Simulation summary

RPBE on r2SCAN+rVV10 geometries gives a shorted capacitor of tetragonal (P4mm) PbTiO3 (001) between Pt(001) electrodes (17 cation planes thick, ending in TiO2, fcc Pt strained to fit the film, abrupt single-domain model, with Hf in place of all the outermost cations at its top interface, polarized toward the top interface) (remark: the same calculation in HSE06 missed its lab check) a Φ_n (P pointing away from the interface) of 0.94 eV, an electron barrier height for polarization directed toward the interface of 1.48 eV, a hole SBH at the interface on the tail side of the polarization vector of 0.88 eV and a Schottky barrier for holes Φ_Bp (P toward the contact) of 0.34 eV.
LDA on r2SCAN+rVV10 geometries predicts that a shorted capacitor of polar (Pca21) Hf0.5Zr0.5O2 (001) between W(110) electrodes (8 cation planes thick, ordered alloy, bcc W strained to fit the film, abrupt single-domain model, polarization counted from cubic fluorite, with La in place of all the outermost cations and 1/2 O removed for each outermost cation at its top interface, polarized away from the top interface) (remark: the same calculation in HSE06 missed its lab check) has a Φ_n (P pointing away from the interface) of 1.90 eV, an electron barrier height for polarization directed toward the interface of 1.58 eV, a hole SBH at the interface on the tail side of the polarization vector of 2.09 eV and a Schottky barrier for holes Φ_Bp (P toward the contact) of 2.41 eV.
r2SCAN+rVV10 gives a short-circuited CoSi2(111)/HfO2(111)/CoSi2(111) capacitor with a ferroelectric Pca2_1 film and Si-terminated electrodes (6 cation planes thick, fluorite-type CoSi2 strained to fit the film, abrupt single-domain model, polarization counted from cubic fluorite) (remark: the same calculation in HSE06 missed its lab check; the electrode is strained by up to 5.3%) a Φ_n (P pointing away from the interface) of 1.78 eV, an electron barrier height for polarization directed toward the interface of 2.07 eV, a hole SBH at the interface on the tail side of the polarization vector of 3.19 eV and a Schottky barrier for holes Φ_Bp (P toward the contact) of 2.90 eV.
TASK on r2SCAN+rVV10 geometries predicts that a shorted capacitor of polar (Pca21) ZrO2 (001) between Ti(0001) electrodes (8 cation planes thick, hcp Ti strained to fit the film, abrupt single-domain model, polarization counted from cubic fluorite) (remark: the same calculation in HSE06 missed its lab check; the film became distorted at an interface) has a Φ_n (P pointing away from the interface) of 0.83 eV, an electron barrier height for polarization directed toward the interface of 0.69 eV, a hole SBH at the interface on the tail side of the polarization vector of 4.27 eV and a Schottky barrier for holes Φ_Bp (P toward the contact) of 4.41 eV.
LDA on r2SCAN+rVV10 geometries predicts that a shorted capacitor of polar (Pca21) Hf0.5Zr0.5O2 (001) between Mo(110) electrodes (8 cation planes thick, ordered alloy, at -1% biaxial strain, bcc Mo strained to fit the film, abrupt single-domain model, polarization counted from cubic fluorite) (remark: the same calculation in HSE06 missed its lab check) has a Φ_n (P pointing away from the interface) of 1.59 eV, an electron barrier height for polarization directed toward the interface of 1.59 eV, a hole SBH at the interface on the tail side of the polarization vector of 2.42 eV and a Schottky barrier for holes Φ_Bp (P toward the contact) of 2.42 eV.
RPBE on r2SCAN+rVV10 geometries predicts that a shorted capacitor of wurtzite Al0.67Sc0.33N (0001) between Al-ended IrAl(001) electrodes (8 cation planes thick, ordered alloy with zigzag chains of the rarer cation, CsCl-type IrAl strained to fit the film, abrupt single-domain model) (remark: the same calculation in HSE06 missed its lab check; the electrode is strained by up to 5.7%; a band edge may be pinned at the Fermi level) has a Φ_n (P pointing away from the interface) of 0.27 eV, an electron barrier height for polarization directed toward the interface of 1.41 eV, a hole SBH at the interface on the tail side of the polarization vector of 2.83 eV and a Schottky barrier for holes Φ_Bp (P toward the contact) of 1.69 eV.
TASK on r2SCAN+rVV10 geometries predicts that a wurtzite-type Al0.67Sc0.33N(0001) capacitor with N-terminated TiN(111) electrodes at zero bias (8 cation planes thick, ordered alloy with zigzag chains of the rarer cation, rock-salt TiN strained to fit the film, abrupt single-domain model) (remark: the same calculation in HSE06 missed its lab check; the electrode is strained by up to 5.6%) has a Φ_n (P pointing away from the interface) of 3.01 eV, an electron barrier height for polarization directed toward the interface of 3.09 eV, a hole SBH at the interface on the tail side of the polarization vector of 0.91 eV and a Schottky barrier for holes Φ_Bp (P toward the contact) of 0.83 eV.
r2SCAN+rVV10 predicts that a short-circuited Al(111)/wurtzite Zn0.67Mg0.33O(0001)/Al(111) capacitor (8 cation planes thick, ordered alloy with zigzag chains of the rarer cation, fcc Al strained to fit the film, single domain) (remark: the same calculation in HSE06 missed its lab check; an electrode reconstructed; an interface reacted; carriers spilled into the film in r2SCAN+rVV10, so barriers and fields reflect a pinned band edge, not the interface) has a Φ_n (P pointing away from the interface) of -0.30 eV, an electron barrier height for polarization directed toward the interface of -0.31 eV, a hole SBH at the interface on the tail side of the polarization vector of 2.44 eV and a Schottky barrier for holes Φ_Bp (P toward the contact) of 2.45 eV.
PBEsol with a finer k-mesh on r2SCAN+rVV10 geometries predicts that WZ Ga0.67Sc0.33N(0001) between N-terminated MoN(0001) plates with no voltage across them (8 cation planes thick, ordered alloy with zigzag chains of the rarer cation, NiAs-type MoN strained to fit the film, abrupt single-domain model) (remark: the same calculation in HSE06 missed its lab check; an electrode reconstructed) has a Φ_n (P pointing away from the interface) of 2.50 eV, an electron barrier height for polarization directed toward the interface of 2.29 eV, a hole SBH at the interface on the tail side of the polarization vector of 0.53 eV and a Schottky barrier for holes Φ_Bp (P toward the contact) of 0.73 eV.
PBEsol on r2SCAN+rVV10 geometries predicts that a short-circuited Ir(001)/KNbO3(001)/Ir(001) capacitor with a tetragonal P4mm film (17 cation planes thick, ending in NbO2, fcc Ir strained to fit the film, abrupt single-domain model) (remark: the same calculation in HSE06 missed its lab check; sensitive to the k-mesh; carriers spilled into the film in r2SCAN+rVV10, so barriers and fields reflect a pinned band edge, not the interface) has a Φ_n (P pointing away from the interface) of 0.12 eV, an electron barrier height for polarization directed toward the interface of -0.53 eV, a hole SBH at the interface on the tail side of the polarization vector of 1.42 eV and a Schottky barrier for holes Φ_Bp (P toward the contact) of 2.07 eV.
LDA on r2SCAN+rVV10 geometries predicts that a short-circuited TiB2(0001)/Hf0.5Zr0.5O2(001)/TiB2(0001) capacitor with a polar Pca2_1 film and B-terminated electrodes (8 cation planes thick, ordered alloy, AlB2-type TiB2 strained to fit the film, abrupt single-domain model, polarization counted from cubic fluorite) (remark: the same calculation in HSE06 missed its lab check) has a Φ_n (P pointing away from the interface) of 1.80 eV, an electron barrier height for polarization directed toward the interface of 2.36 eV, a hole SBH at the interface on the tail side of the polarization vector of 2.25 eV and a Schottky barrier for holes Φ_Bp (P toward the contact) of 1.68 eV.
HSE06 band edges on the r2SCAN+rVV10 line-up predicts that a shorted capacitor of tetragonal (P4mm) KNbO3 (001) between TiN(001) electrodes (17 cation planes thick, ending in KO, rock-salt TiN strained to fit the film, abrupt single-domain model, polarity named as it started) (remark: this method missed its lab check; the electrode is strained by up to 6.0%; the film lost most of its polarization as it relaxed; carriers spilled into the film in r2SCAN+rVV10, so barriers and fields reflect a pinned band edge, not the interface; rough, as the potential in the film isn't linear) has a Φ_n (P pointing away from the interface) of -0.26 eV, an electron barrier height for polarization directed toward the interface of -0.24 eV, a hole SBH at the interface on the tail side of the polarization vector of 3.14 eV and a Schottky barrier for holes Φ_Bp (P toward the contact) of 3.12 eV.
LDA on r2SCAN+rVV10 geometries gives a short-circuited SrVO3(001)/Hf0.5Zr0.5O2(001)/SrVO3(001) capacitor with a polar Pca2_1 film and SrO-terminated electrodes (8 cation planes thick, ordered alloy, cubic perovskite SrVO3 strained to fit the film, abrupt single-domain model, polarization counted from cubic fluorite) (remark: the same calculation in HSE06 missed its lab check; the electrode is strained by up to 6.8%; sensitive to spin) a Φ_n (P pointing away from the interface) of 1.44 eV, an electron barrier height for polarization directed toward the interface of 1.78 eV, a hole SBH at the interface on the tail side of the polarization vector of 2.55 eV and a Schottky barrier for holes Φ_Bp (P toward the contact) of 2.22 eV.
spin-polarized r2SCAN+rVV10 on geometries relaxed without spin predicts that a VN(001)/P4mm-BaTiO3(001)/VN(001) capacitor under short-circuit boundary conditions (17 cation planes thick, ending in TiO2, rock-salt VN strained to fit the film, abrupt single-domain model) (remark: the same calculation in HSE06 missed its lab check; carriers spilled into the film in r2SCAN+rVV10, so barriers and fields reflect a pinned band edge, not the interface) has a Φ_n (P pointing away from the interface) of -0.10 eV, an electron barrier height for polarization directed toward the interface of -0.21 eV, a hole SBH at the interface on the tail side of the polarization vector of 2.32 eV and a Schottky barrier for holes Φ_Bp (P toward the contact) of 2.43 eV.
TASK on r2SCAN+rVV10 geometries gives a short-circuited Ag(001)/KNbO3(001)/Ag(001) capacitor with a tetragonal P4mm film (17 cation planes thick, ending in KO, fcc Ag strained to fit the film, abrupt single-domain model) (remark: the same calculation in HSE06 missed its lab check; sensitive to the k-mesh; carriers spilled into the film in r2SCAN+rVV10, so barriers and fields reflect a pinned band edge, not the interface) a Φ_n (P pointing away from the interface) of 2.53 eV, an electron barrier height for polarization directed toward the interface of 1.43 eV, a hole SBH at the interface on the tail side of the polarization vector of -0.10 eV and a Schottky barrier for holes Φ_Bp (P toward the contact) of 1.00 eV.
RPBE on r2SCAN+rVV10 geometries gives a shorted capacitor of wurtzite Al0.67Sc0.33N (0001) on Pt(111) and under Ti-ended TiN(111) (8 cation planes thick, ordered alloy with zigzag chains of the rarer cation, fcc Pt and rock-salt TiN strained to fit the film, abrupt single-domain model, polarized toward the top interface) (remark: the same calculation in HSE06 missed its lab check; the top electrode is strained by up to 5.6%) a Φ_n (P pointing away from the interface) of 1.67 eV, an electron barrier height for polarization directed toward the interface of 1.55 eV, a hole SBH at the interface on the tail side of the polarization vector of 1.29 eV and a Schottky barrier for holes Φ_Bp (P toward the contact) of 1.41 eV.
HSE06 band edges on the r2SCAN+rVV10 line-up predicts that a shorted capacitor of polar (Pca21) ZrO2 (001) between Mo(110) electrodes (6 cation planes thick, bcc Mo strained to fit the film, abrupt single-domain model, polarization counted from cubic fluorite) (remark: this method missed its lab check; the film is so thin that its interfaces distort its middle) has a Φ_n (P pointing away from the interface) of 1.82 eV, an electron barrier height for polarization directed toward the interface of 1.71 eV, a hole SBH at the interface on the tail side of the polarization vector of 3.77 eV and a Schottky barrier for holes Φ_Bp (P toward the contact) of 3.87 eV.
RPBE on r2SCAN+rVV10 geometries gives a shorted capacitor of tetragonal (P4mm) PbTiO3 (001) between SrO-ended SrRuO3(001) electrodes (17 cation planes thick, ending in TiO2, cubic perovskite SrRuO3 strained to fit the film, abrupt single-domain model, with Sn in place of all the outermost cations at its top interface, polarized away from the top interface) (remark: the same calculation in HSE06 missed its lab check; sensitive to spin; carriers spilled into the film in r2SCAN+rVV10, so barriers and fields reflect a pinned band edge, not the interface) a Φ_n (P pointing away from the interface) of 1.05 eV, an electron barrier height for polarization directed toward the interface of -0.24 eV, a hole SBH at the interface on the tail side of the polarization vector of 0.64 eV and a Schottky barrier for holes Φ_Bp (P toward the contact) of 1.93 eV.
LDA on r2SCAN+rVV10 geometries predicts that a short-circuited CoSi2(001)/Hf0.5Zr0.5O2(001)/CoSi2(001) capacitor with a ferroelectric Pca2_1 film and Si-terminated electrodes (8 cation planes thick, ordered alloy, fluorite-type CoSi2 strained to fit the film, abrupt single-domain model, polarization counted from cubic fluorite, with 1 O removed for each outermost cation at its top interface, polarized away from the top interface) (remark: the same calculation in HSE06 missed its lab check; the electrode is strained by up to 5.1%) has a Φ_n (P pointing away from the interface) of 1.22 eV, an electron barrier height for polarization directed toward the interface of 1.24 eV, a hole SBH at the interface on the tail side of the polarization vector of 2.77 eV and a Schottky barrier for holes Φ_Bp (P toward the contact) of 2.75 eV.
RPBE on r2SCAN+rVV10 geometries predicts that a short-circuited Pt(111)/wurtzite Al0.67Sc0.33N(0001)/Pt(111) capacitor (8 cation planes thick, ordered alloy with zigzag chains of the rarer cation, fcc Pt strained to fit the film, abrupt single-domain model, with 2/3 N added for each outermost cation at its top interface, polarized toward the top interface) (remark: the same calculation in HSE06 missed its lab check) has a Φ_n (P pointing away from the interface) of 1.60 eV, an electron barrier height for polarization directed toward the interface of 1.97 eV, a hole SBH at the interface on the tail side of the polarization vector of 1.36 eV and a Schottky barrier for holes Φ_Bp (P toward the contact) of 0.99 eV.
PBEsol with a finer k-mesh on r2SCAN+rVV10 geometries predicts that a shorted capacitor of wurtzite AlN (0001) between N-ended NbN(111) electrodes (8 cation planes thick, rock-salt NbN strained to fit the film, abrupt single-domain model) (remark: the same calculation in HSE06 missed its lab check; an electrode reconstructed) has a Φ_n (P pointing away from the interface) of 3.64 eV, an electron barrier height for polarization directed toward the interface of 2.85 eV, a hole SBH at the interface on the tail side of the polarization vector of 0.55 eV and a Schottky barrier for holes Φ_Bp (P toward the contact) of 1.34 eV.
PBEsol with a finer k-mesh on r2SCAN+rVV10 geometries gives tetragonal (P4mm) BaTiO3(001) sandwiched between RuO2-terminated SrRuO3(001) electrodes under short-circuit conditions (17 cation planes thick, ending in BaO, cubic perovskite SrRuO3 strained to fit the film, abrupt single-domain model, with Sr in place of all the outermost cations at its top interface, polarized toward the top interface) (remark: the same calculation in HSE06 missed its lab check; sensitive to spin; a band edge may be pinned at the Fermi level) a Φ_n (P pointing away from the interface) of 0.79 eV, an electron barrier height for polarization directed toward the interface of 0.13 eV, a hole SBH at the interface on the tail side of the polarization vector of 1.01 eV and a Schottky barrier for holes Φ_Bp (P toward the contact) of 1.68 eV.
RPBE on r2SCAN+rVV10 geometries gives a short-circuited Cu(111)/wurtzite AlN(0001)/Cu(111) capacitor (8 cation planes thick, fcc Cu strained to fit the film, abrupt single-domain model) (remark: the same calculation in HSE06 missed its lab check) a Φ_n (P pointing away from the interface) of 2.75 eV, an electron barrier height for polarization directed toward the interface of 2.40 eV, a hole SBH at the interface on the tail side of the polarization vector of 1.58 eV and a Schottky barrier for holes Φ_Bp (P toward the contact) of 1.93 eV.
r2SCAN+rVV10 gives a shorted capacitor of tetragonal (P4mm) BaTiO3 (001) between Al(001) electrodes (17 cation planes thick, ending in BaO, fcc Al strained to fit the film, abrupt single-domain model) (remark: the same calculation in HSE06 missed its lab check; an electrode reconstructed; sensitive to spin; carriers spilled into the film in r2SCAN+rVV10, so barriers and fields reflect a pinned band edge, not the interface; rough, as the potential in the film isn't linear) a Φ_n (P pointing away from the interface) of -0.38 eV, an electron barrier height for polarization directed toward the interface of -0.40 eV, a hole SBH at the interface on the tail side of the polarization vector of 2.56 eV and a Schottky barrier for holes Φ_Bp (P toward the contact) of 2.57 eV.
r2SCAN+rVV10 predicts that a ferroelectric o-phase (Pca21) HfO2 (001) layer between two grounded Hf (0001) contacts (8 cation planes thick, hcp Hf strained to fit the film, abrupt single-domain model, polarization counted from cubic fluorite) (remark: the same calculation in HSE06 missed its lab check; the electrode is strained by up to 5.6%) has a Φ_n (P pointing away from the interface) of 1.25 eV, an electron barrier height for polarization directed toward the interface of 1.68 eV, a hole SBH at the interface on the tail side of the polarization vector of 3.75 eV and a Schottky barrier for holes Φ_Bp (P toward the contact) of 3.32 eV.
RPBE on r2SCAN+rVV10 geometries gives a short-circuited MoN(0001)/ZrO2(001)/MoN(0001) capacitor with a polar Pca2_1 film and N-terminated electrodes (8 cation planes thick, NiAs-type MoN strained to fit the film, abrupt single-domain model, polarization counted from cubic fluorite) (remark: the same calculation in HSE06 missed its lab check; the electrode is strained by up to 7.6%; an electrode reconstructed) a Φ_n (P pointing away from the interface) of 1.47 eV, an electron barrier height for polarization directed toward the interface of 2.84 eV, a hole SBH at the interface on the tail side of the polarization vector of 2.49 eV and a Schottky barrier for holes Φ_Bp (P toward the contact) of 1.12 eV.
RPBE on r2SCAN+rVV10 geometries gives a shorted capacitor of polar (Pca21) Hf0.5Zr0.5O2 (001) between Au(111) electrodes (8 cation planes thick, ordered alloy, fcc Au strained to fit the film, abrupt single-domain model, polarization counted from cubic fluorite) (remark: the same calculation in HSE06 missed its lab check; an electrode reconstructed) a Φ_n (P pointing away from the interface) of 2.64 eV, an electron barrier height for polarization directed toward the interface of 2.59 eV, a hole SBH at the interface on the tail side of the polarization vector of 1.58 eV and a Schottky barrier for holes Φ_Bp (P toward the contact) of 1.63 eV.
PBEsol on r2SCAN+rVV10 geometries predicts that a ferroelectric o-phase (Pca21) Hf0.5Zr0.5O2 (111) layer between two grounded Ru (0001) contacts (6 cation planes thick, ordered alloy, hcp Ru strained to fit the film, abrupt single-domain model, polarization counted from cubic fluorite, with 1 O removed for each outermost cation at its top interface, polarized toward the top interface) (remark: the same calculation in HSE06 missed its lab check) has a Φ_n (P pointing away from the interface) of 1.46 eV, an electron barrier height for polarization directed toward the interface of 1.22 eV, a hole SBH at the interface on the tail side of the polarization vector of 2.55 eV and a Schottky barrier for holes Φ_Bp (P toward the contact) of 2.78 eV.
RPBE on r2SCAN+rVV10 geometries gives a shorted capacitor of polar (Pca21) Hf0.5Zr0.5O2 (001) between Ti-ended TiN(111) electrodes (8 cation planes thick, ordered alloy, rock-salt TiN strained to fit the film, abrupt single-domain model, polarization counted from cubic fluorite, with 1/6 O removed for each outermost cation at its top interface, polarized away from the top interface) (remark: the same calculation in HSE06 missed its lab check; the film became distorted at an interface) a Φ_n (P pointing away from the interface) of 0.71 eV, an electron barrier height for polarization directed toward the interface of 0.44 eV, a hole SBH at the interface on the tail side of the polarization vector of 3.41 eV and a Schottky barrier for holes Φ_Bp (P toward the contact) of 3.68 eV.
HSE06 band edges on the r2SCAN+rVV10 line-up predicts that a short-circuited WSi2(001)/Hf0.5Zr0.5O2(001)/WSi2(001) capacitor with a ferroelectric Pca2_1 film and Si-terminated electrodes (8 cation planes thick, ordered alloy, tetragonal WSi2 strained to fit the film, abrupt single-domain model, polarization counted from cubic fluorite) (remark: this method missed its lab check) has a Φ_n (P pointing away from the interface) of 1.96 eV, an electron barrier height for polarization directed toward the interface of 2.56 eV, a hole SBH at the interface on the tail side of the polarization vector of 3.83 eV and a Schottky barrier for holes Φ_Bp (P toward the contact) of 3.23 eV.
PBEsol on r2SCAN+rVV10 geometries predicts that tetragonal (P4mm) PbTiO3(001) sandwiched between SrO-terminated SrNbO3(001) electrodes under short-circuit conditions (17 cation planes thick, ending in TiO2, cubic perovskite SrNbO3 strained to fit the film, abrupt single-domain model) (remark: the same calculation in HSE06 missed its lab check; sensitive to the k-mesh; carriers spilled into the film in r2SCAN+rVV10, so barriers and fields reflect a pinned band edge, not the interface) has a Φ_n (P pointing away from the interface) of -0.03 eV, an electron barrier height for polarization directed toward the interface of -0.56 eV, a hole SBH at the interface on the tail side of the polarization vector of 1.59 eV and a Schottky barrier for holes Φ_Bp (P toward the contact) of 2.12 eV.
PBEsol on r2SCAN+rVV10 geometries predicts that a short-circuited Al(001)/wurtzite Al0.67Sc0.33N(0001)/Al(001) capacitor (8 cation planes thick, ordered alloy with zigzag chains of the rarer cation, fcc Al strained to fit the film, abrupt single-domain model) (remark: the same calculation in HSE06 missed its lab check; an electrode reconstructed) has a Φ_n (P pointing away from the interface) of 0.38 eV, an electron barrier height for polarization directed toward the interface of 0.93 eV, a hole SBH at the interface on the tail side of the polarization vector of 2.50 eV and a Schottky barrier for holes Φ_Bp (P toward the contact) of 1.95 eV.